DFT results

Crystal	Symmetry	Case	Functional	Computed Eg [eV]	experimental value
Mg2CdHgSe4	P3m1	-	HSE06	1.4	-
(001)-oriented AlAu surface	P4/nmm	15.8 Å film	TASK	0.0	bulk AlAu (phase not stated): band gap 0 eV (metallic, no gap)
AlBN2	P3m1	-	HSEsol	5.4	-
HfZrSnSe6	R3	-	rVV10	0.0	-
Al3AuRu2	-	(110) slab, about 11 Å thick (on the ordered crystal's own axes), with In for the outermost Al	PBEsol	0.0	-
(100)-oriented Ge2HfSc2 surface	P4/mbm	14.2 Å film	HSE06	0.0	-
(010)-oriented CoSi surface	P21/c	8.7 Å film	HSE06	0.0	-
SiY3	Pnma	-	LDA	0.0	-
Cl5FTl2V	I4mm	-	SCAN+rVV10	0.6	-
(11-20)-oriented Ga2HfPt4Y surface	P-6m2	6.4 Å film	HSE06	0.0	-
(11-20)-oriented Br6CrMgRb surface	P312	10.0 Å film	HISS	2.8	-
Al2Te6Zn3	R3	-	HSE06	2.4	-